DFT results

When a capacitor stack at 0 V (film: wurtzite Al<sub>0.75</sub>Sc<sub>0.25</sub>N (0001), both electrodes: Zr-terminated ZrB<sub>2</sub> (0001)) (8 cation layers thick, ordered alloy with zigzag minority-cation chains, AlB<sub>2</sub>-type ZrB<sub>2</sub> strained to match the film, abrupt interfaces, single domain) is calculated with r2SCAN+rVV10 (remark: not checked against measurements; carriers spilled into the film in r2SCAN+rVV10, so barriers and fields reflect a pinned band edge, not the interface), the P<sub>⊥</sub> (E = 0, mid-film structure, vs. layered hexagonal) is 124.6 μC/cm2 and the electric flux density at the center of the film is 130.0 μC/cm2. When a shorted capacitor of wurtzite AlN (0001) between Ag(110) electrodes (8 cation planes thick, fcc Ag strained to fit the film, abrupt single-domain model) is calculated with r2SCAN+rVV10 (remark: not checked against measurements; the electrode is strained by up to 7.0%; an electrode reconstructed), the P<sub>⊥</sub> (E = 0, mid-film structure, vs. layered hexagonal) is 131.0 μC/cm2, the electric flux density at the center of the film is 127.6 μC/cm2 and the mid-film ε<sub>⊥</sub> (vs. bulk clamped to the film's in-plane lattice) is -0.4 %. When a zero-bias MIM junction of FE ZrO<sub>2</sub>(001) (Pca2_1) with Mo(110) on both sides (6 cation layers in the film, Mo (bcc, Im-3m) strained to the film's in-plane lattice, sharp-interface monodomain model, P defined with respect to cubic fluorite) is calculated with r2SCAN+rVV10 (remark: not checked against measurements; the film is so thin that its interfaces distort its middle), the zero-field out-of-plane polarisation of the structure at the film centre, referenced to the cubic fluorite phase is 52.6 μC/cm2, the electric flux density at the center of the film is 52.2 μC/cm2 and the mid-film ε<sub>⊥</sub> (vs. bulk clamped to the film's in-plane lattice) is -0.2 %. We ran r2SCAN+rVV10 on a parallel-plate capacitor of wurtzite-type Al<sub>0.67</sub>Sc<sub>0.33</sub>N(0001) with both Al(001) plates grounded (8-cation-layer monodomain film, zigzag-chain ordering of the minority cation, abrupt interfaces, face-centered cubic aluminum strained to match) (remark: not checked against measurements; an electrode reconstructed) and found that its P<sub>⊥</sub> (E = 0, mid-film structure, vs. layered hexagonal) is 109.7 μC/cm2, its electric flux density at the center of the film is 111.6 μC/cm2 and its mid-film ε<sub>⊥</sub> (vs. bulk clamped to the film's in-plane lattice) is 0.4 %. We ran r2SCAN+rVV10 on a shorted capacitor of tetragonal (P4mm) PbTiO3 (001) between Pt(001) electrodes (17 cation planes thick, ending in PbO, at -1% biaxial strain, fcc Pt strained to fit the film, abrupt single-domain model) (remark: not checked against measurements) and found that its out-of-plane polarization of the mid-film structure, evaluated at zero field is 97.5 μC/cm2, its electric flux density at the center of the film is 96.8 μC/cm2, its mid-film ε<sub>⊥</sub> (vs. bulk clamped to the film's in-plane lattice) is -0.5 % and its avg. out-of-plane polar cation–anion offset (bulk) is 0.47 angstrom. When a shorted capacitor of polar (Pca21) Hf0.5Zr0.5O2 (001) between Si-ended WSi2(001) electrodes (8 cation planes thick, ordered alloy, tetragonal WSi2 strained to fit the film, abrupt single-domain model, polarization counted from cubic fluorite) is calculated with r2SCAN+rVV10 (remark: not checked against measurements), the zero-field out-of-plane polarisation of the structure at the film centre, referenced to the cubic fluorite phase is 62.8 μC/cm2, the electric flux density at the center of the film is 64.4 μC/cm2, the mid-film ε<sub>⊥</sub> (vs. bulk clamped to the film's in-plane lattice) is -0.4 % and the avg. out-of-plane polar cation–anion offset (bulk) is 0.29 angstrom. When a short-circuited W(110)/ZrO<sub>2</sub>(001)/W(110) capacitor with a monoclinic (P21/c) film (8 cation planes thick, clamped to the polar phase's lattice, twofold axis a along the polar phase's long axis, bcc W strained to fit the film, abrupt single-domain model) is calculated with r2SCAN+rVV10 (remark: not checked against measurements), the zero-field out-of-plane polarisation of the structure at the film centre, referenced to the cubic fluorite phase is 0.0 μC/cm2, the electric flux density at the center of the film is 0.1 μC/cm2 and the mid-film ε<sub>⊥</sub> (vs. bulk clamped to the film's in-plane lattice) is 0.5 %. When a parallel-plate capacitor of wurtzite-type Al<sub>0.67</sub>Sc<sub>0.33</sub>N(0001) with both Ta(111) plates grounded (8 cation planes thick, ordered alloy with zigzag chains of the rarer cation, bcc Ta strained to fit the film, single domain) is calculated with r2SCAN+rVV10 (remark: not checked against measurements; the electrode is strained by up to 5.3%; an electrode reconstructed; an interface reacted), the P<sub>⊥</sub> (E = 0, mid-film structure, vs. layered hexagonal) is 102.9 μC/cm2, the electric flux density at the center of the film is 101.5 μC/cm2 and the mid-film ε<sub>⊥</sub> (vs. bulk clamped to the film's in-plane lattice) is -0.3 %. We ran r2SCAN+rVV10 on a shorted capacitor of polar (Pca21) Hf0.5Zr0.5O2 (111) between Ru(0001) electrodes (6 cation planes thick, ordered alloy, hcp Ru strained to fit the film, abrupt single-domain model, polarization counted from cubic fluorite, with 1/4 O added for each outermost cation at its top interface, polarized toward the top interface) (remark: not checked against measurements) and found that its zero-field out-of-plane polarisation of the structure at the film centre, referenced to the cubic fluorite phase is 34.2 μC/cm2, its electric flux density at the center of the film is 34.7 μC/cm2, its mid-film ε<sub>⊥</sub> (vs. bulk clamped to the film's in-plane lattice) is 0.0 % and its avg. out-of-plane polar cation–anion offset (bulk) is 0.17 angstrom. When tetragonal (P4mm) BaTiO<sub>3</sub>(001) sandwiched between RuO<sub>2</sub>-terminated SrRuO<sub>3</sub>(001) electrodes under short-circuit conditions (17 cation planes thick, ending in BaO, cubic perovskite SrRuO3 strained to fit the film, abrupt single-domain model, with Pb in place of all the outermost cations at its top interface, polarized toward the top interface) is calculated with r2SCAN+rVV10 (remark: not checked against measurements), the out-of-plane polarization of the mid-film structure, evaluated at zero field is 22.4 μC/cm2, the mid-film ε<sub>⊥</sub> (vs. bulk clamped to the film's in-plane lattice) is -1.0 % and the avg. out-of-plane polar cation–anion offset (bulk) is 0.14 angstrom. We ran r2SCAN+rVV10 on a CoAl(110)/Pca2_1-Hf<sub>0.5</sub>Zr<sub>0.5</sub>O<sub>2</sub>(001)/CoAl(110) heterostructure under short-circuit boundary conditions (8 cation layers thick, ordered alloy, CsCl-type CoAl strained to match the film, abrupt interfaces, single domain, polarization relative to cubic fluorite) (remark: not checked against measurements; the electrode is strained by up to 6.9%) and found that its zero-field out-of-plane polarisation of the structure at the film centre, referenced to the cubic fluorite phase is 65.4 μC/cm2 and its mid-film ε<sub>⊥</sub> (vs. bulk clamped to the film's in-plane lattice) is -0.5 %. We ran r2SCAN+rVV10 on a polar Pca2_1 Hf<sub>0.5</sub>Zr<sub>0.5</sub>O<sub>2</sub>(001) slab between the Ta faces of two TaC(111) electrodes shorted together (thickness: 8 cation planes, alloy: ordered, electrodes: TaC (B1) strained to the film, model: abrupt single-domain, P reference: cubic fluorite) (remark: not checked against measurements) and found that its zero-field out-of-plane polarisation of the structure at the film centre, referenced to the cubic fluorite phase is 60.9 μC/cm2, its electric flux density at the center of the film is 62.4 μC/cm2, its mid-film ε<sub>⊥</sub> (vs. bulk clamped to the film's in-plane lattice) is -0.3 % and its avg. out-of-plane polar cation–anion offset (bulk) is 0.29 angstrom. We ran r2SCAN+rVV10 on a zero-bias MIM junction of FE Hf<sub>0.5</sub>Zr<sub>0.5</sub>O<sub>2</sub>(001) (Pca2_1) with W(110) on both sides (8 cation planes thick, ordered alloy, bcc W strained to fit the film, abrupt single-domain model, polarization counted from cubic fluorite, with 1 O added for each outermost cation at its top interface, polarized toward the top interface) (remark: not checked against measurements) and found that its zero-field out-of-plane polarisation of the structure at the film centre, referenced to the cubic fluorite phase is 53.3 μC/cm2, its electric flux density at the center of the film is 53.1 μC/cm2, its mid-film ε<sub>⊥</sub> (vs. bulk clamped to the film's in-plane lattice) is 0.0 % and its avg. out-of-plane polar cation–anion offset (bulk) is 0.29 angstrom. When a shorted capacitor of polar (Pca21) Hf0.5Zr0.5O2 (001) between Mo(110) electrodes (8 cation planes thick, ordered alloy, bcc Mo strained to fit the film, abrupt single-domain model, polarization counted from cubic fluorite, with 1/2 O removed for each outermost cation at its top interface, polarized away from the top interface) is calculated with r2SCAN+rVV10 (remark: not checked against measurements), the zero-field out-of-plane polarisation of the structure at the film centre, referenced to the cubic fluorite phase is 55.0 μC/cm2, the electric flux density at the center of the film is 54.9 μC/cm2, the mid-film ε<sub>⊥</sub> (vs. bulk clamped to the film's in-plane lattice) is -0.1 % and the avg. out-of-plane polar cation–anion offset (bulk) is 0.29 angstrom. When a shorted capacitor of wurtzite AlN (0001) between Ta(111) electrodes (8 cation planes thick, bcc Ta strained to fit the film, abrupt single-domain model) is calculated with r2SCAN+rVV10 (remark: not checked against measurements; an electrode reconstructed), the P<sub>⊥</sub> (E = 0, mid-film structure, vs. layered hexagonal) is 135.5 μC/cm2, the electric flux density at the center of the film is 135.7 μC/cm2 and the mid-film ε<sub>⊥</sub> (vs. bulk clamped to the film's in-plane lattice) is 0.0 %. When a shorted capacitor of wurtzite ZnO (0001) between Rh(111) electrodes (8 cation planes thick, fcc Rh strained to fit the film, abrupt single-domain model) is calculated with r2SCAN+rVV10 (remark: not checked against measurements; carriers spilled into the film in r2SCAN+rVV10, so barriers and fields reflect a pinned band edge, not the interface), the P<sub>⊥</sub> (E = 0, mid-film structure, vs. layered hexagonal) is 86.8 μC/cm2 and the electric flux density at the center of the film is 88.5 μC/cm2.